Calculated properties

compound  symmetry  system  theory  remark  dislocation binding energy with the Fermi level at the middle of the band gap, positive if attractive, defect charge +1 in the bulk and 0 at the dislocation core [eV]  dislocation binding energy of the defect with charge +2, positive if attractive [eV]  dislocation binding energy of the defect with charge +1, positive if attractive [eV]  dislocation binding energy of the defect with charge 0, positive if attractive [eV]
silicon  Fd-3m, cubic  V on an interstitial site at the 90° Lomer dislocation, Burgers vector 1/2⟨110⟩, line along ⟨110⟩, glide plane (001), core structure: 5/7 ring, one defect per 15.4 Å of line  HSE06 on r2SCAN geometries  the same calculation in r2SCAN missed its lab check; may be much too strong, as the cell's other dislocations add to the shear; the clean core has a lower form, which was corrected for; the crystal between the cell's cores is strongly sheared  0.32  0.34  0.17  0.75